{"compound": "BrCl2Cs", "space_group": "R-3m, rhombohedral", "method": "GW (G0W0@r2SCAN)", "computed lowest direct bandgap [eV]": 5.566}
{"compound": "C2Ge3Pb", "space_group": "P3m1, trigonal", "system": "at 5 GPa", "method": "HSE06 hybrid DFT", "frequency of the lowest Γ-point optical mode (negative values denote imaginary frequencies) [cm-1]": 58.38}
{"compound": "GeSi", "space_group": "R-3m, rhombohedral", "system": "-1.5% biaxial strain in the (0001) plane", "method": "GLLB-SC", "computed lowest direct bandgap [eV]": 0.965}
{"compound": "Hf2Sb", "space_group": "I4/mmm, tetragonal", "method": "r2SCAN meta-GGA", "ΔE_f [eV/atom]": -0.45}